At the r2SCAN on r2SCAN+rVV10 geometries level, brookite TiO2(111) (Pbca, free-standing slab, 6 cation layers) (indices in the a, b, c = 9.2, 5.4, 5.1 Å setting, adsorbate-free) (remark: not checked against measurements; these methods wrongly put other TiO2 phases below rutile) shows an energy relative to the bulk rutile (P42/mnm) phase of 162.9 meV per cation and an energy of the crystal that it was cut from relative to the bulk rutile (P42/mnm) phase of -28.7 meV per cation.